Simulation summary

NaLiO2 (P6_3/mmc); r²SCANh; magnetic moment 0.00 μ_B/atom
orthorhombic CaMnO3; r²SCAN+U; magnetic moment 0.00 μ_B/atom
ScVB4 (P6/mmm); r²SCAN; magnetic moment 0.00 μ_B/atom
LaAu2Al3 (C2/m); r²SCAN; magnetic moment 0.00 μ_B/atom
Sr2Ho3Se6 (C2/m); r²SCAN+rVV10 (remark: 4f moments left out); magnetic moment 0.00 μ_B/atom
HgPd4Te3 (Imm2); r²SCAN; magnetic moment 0.00 μ_B/atom
Ti10Sn3Sb3 (P-62m); r²SCAN+rVV10; magnetic moment 0.14 μ_B/atom
Bi2Te (P-3m1); r²SCAN+D4; magnetic moment 0.00 μ_B/atom
InPbBi (Pnma); r²SCAN+rVV10; magnetic moment 0.00 μ_B/atom
ZrVO4 (I4_1/a); r²SCAN+U (remark: the magnetic order is undecided); magnetic moment 0.17 μ_B/atom
Nd2Co2In (P4/mbm); r²SCAN (remark: 4f moments left out); magnetic moment 0.00 μ_B/atom
Li3B3As2O9 (P2_1/c); r²SCANh; magnetic moment 0.00 μ_B/atom